First-principles data

Y₂Ag₂Ga (space group Cmmm) was studied in PBEsol, where its volume equals 21 Å3/atom.
BaSr₃Mg₂As₃P (space group Cm) was studied in r²SCAN, where its formation energy per atom equals -1.3 eV per atom.
Within PBEsol+DMFT, PdCuS₂ (space group Pmna) (at the lattice parameters of PtCuS₂) is found to have a largest long-lived d-shell local moment in the paramagnetic state of 0.033 Bohr magnetons, an instantaneous d-shell moment (maximum over sites) of 0.843 Bohr magnetons and a QP mass enhancement of 1.035.
Within r²SCAN, Pb₂ZnO₃ (space group Immm) is found to have a formation energy per atom of -1.1 eV per atom.